* Zr3ScAg4 [I4mm]: GGA-PBEsol (remark: without LO-TO splitting) highest phonon wavenumber at q = 0 (without LO–TO splitting) 233 cm-1
* Te2O3F2 [P-1], +2% biaxial strain parallel to (001): r2SCAN+D3(BJ) (remark: without LO-TO splitting) highest phonon wavenumber at q = 0 (without LO–TO splitting) 740 cm-1
* Ba2LaNbO6 [C2/m]: r²SCAN (remark: without LO-TO splitting) highest phonon wavenumber at q = 0 (without LO–TO splitting) 763 cm-1
* Mg2AuGaSe4 [I-42m], at 6 GPa: PET-OMat-S+D3(BJ) (machine-learned potential) (remark: without LO-TO splitting) highest phonon wavenumber at q = 0 (without LO–TO splitting) 344 cm-1
* irarsite (IrAsS) [P2_13]: GGA-PBEsol (remark: without LO-TO splitting) highest phonon wavenumber at q = 0 (without LO–TO splitting) 390 cm-1
* Ag3SO4F [P-43m], 16 GPa: HSE (remark: without LO-TO splitting) highest phonon wavenumber at q = 0 (without LO–TO splitting) 1161 cm-1
* Ni7Al [I4/mmm], -0.75% biaxial strain in the (100) plane: PET-OMat-S (machine-learned potential) (remark: without LO-TO splitting) highest phonon wavenumber at q = 0 (without LO–TO splitting) 336 cm-1
* Ag2BiAsO6 [C2], [100] axis strained uniaxially by +2.4%: PET-OMat-S (machine-learned potential) (remark: without LO-TO splitting) highest phonon wavenumber at q = 0 (without LO–TO splitting) 589 cm-1
* Cs3K2AgSb2 [R-3m], -1.5% biaxial strain parallel to (0001): PET-OMAD-S (machine-learned potential) (remark: without LO-TO splitting) highest phonon wavenumber at q = 0 (without LO–TO splitting) 175 cm-1
* arsenopyrite-type FeAsTe, -3% axial strain along [010] at fixed cross-section: PET-OMat-S (machine-learned potential) (remark: without LO-TO splitting) highest phonon wavenumber at q = 0 (without LO–TO splitting) 332 cm-1
* InB4P5 [Imm2]: SevenNet-0 (machine-learned potential) (remark: without LO-TO splitting) highest phonon wavenumber at q = 0 (without LO–TO splitting) 646 cm-1
* ScRhPt2 [P4/mmm]: GGA-PBEsol (remark: without LO-TO splitting) highest phonon wavenumber at q = 0 (without LO–TO splitting) 247 cm-1